2D heterostructure MgI2/WTeSe by r2SCAN+rVV10 -> binding energy per unit area 12.3 meV/Å², interlayer separation 3.79 Å, interface dipole potential step -0.0882 eV
P63/mmc Zr(0001) on I4/mcm SrS2(112) by r2SCAN+rVV10 -> d_min (film–substrate) 2.50 Å, interfacial dipole energy 1.77 eV
Al4C3(0001) on a BP(111)A substrate, lattice match 2 by r2SCAN+rVV10 with HSE06 band edges -> valence-band offset (film minus the substrate) -0.476 eV, conduction-band offset (film minus the substrate) -0.283 eV
Tm(10-10) grown on CaNb2O6(100) by r2SCAN+rVV10 (remark: this method failed a lab check: work of separation) -> work per unit area to separate the interface into two free surfaces 1.90 J m⁻²